Calculated properties

Ba6PtAu (space group P-31c)
functional: r²SCAN
cell volume per atom: 52 Å^3/atom

monoclinic IrLaCa₂O₆ (space group P2₁/c)
functional: r²SCAN
cell volume per atom: 14 Å^3/atom

tetragonal Pd₇Ta (space group I4/mmm)
functional: r²SCAN
cell volume per atom: 15 Å^3/atom

TlCuTeS3 (space group Cmcm)
functional: r²SCAN
cell volume per atom: 23 Å^3/atom

rhombohedral ZnCuRhLa (space group R3m)
functional: r²SCAN
cell volume per atom: 20 Å^3/atom

monoclinic NbRb₂F₇ (space group C2/c)
functional: r²SCAN
cell volume per atom: 17 Å^3/atom

Sc3Au4Si4 (space group Immm)
functional: r²SCAN
cell volume per atom: 17 Å^3/atom

Gd3Cu4Ge4 (space group Immm)
functional: r²SCAN
cell volume per atom: 18 Å^3/atom